{"formula": "bare W(110) surface", "case": "Zr atom (bonded to 3 N, H and 2 C, and to W of the surface) of intact adsorbed ZrCp(NMe2)3, coverage = 0.88/nm2", "xc": "r²SCAN ΔSCF on r²SCAN+rVV10 geometries", "remark": "not checked against measurements; partly dissociated, with a bond stretched by over 18%; less sure for a transition metal in a compound", "core-level Zr 3d5/2 binding-energy shift (relative to Zr bonded to 3 N and 5 C in gaseous ZrCp(NMe2)3, after adding the adsorbate-free surface's work function) [eV]": -0.50, "initial-state part of the Zr 3d5/2 shift (relative to Zr bonded to 3 N and 5 C in gaseous ZrCp(NMe2)3, after adding the adsorbate-free surface's work function) [eV]": 2.00, "final-state (screening) part of the Zr 3d5/2 shift (relative to Zr bonded to 3 N and 5 C in gaseous ZrCp(NMe2)3, after adding the adsorbate-free surface's work function) [eV]": -2.50}
{"formula": "clean m-ZrO₂(1̄11)", "case": "surface Zr atom (bonded to 6 O, and to N of the adsorbate; 1.1 Å below the adsorbate-free surface's top heavy atom) beside intact adsorbed HNMe2, coverage = 0.75/nm2", "xc": "HSE06 ΔSCF on r²SCAN+rVV10 geometries", "remark": "its lab check passed, but had no case like this; less sure for a transition metal in a compound", "core-level Zr 3d5/2 binding-energy shift (relative to the substrate's own line) [eV]": 0.12}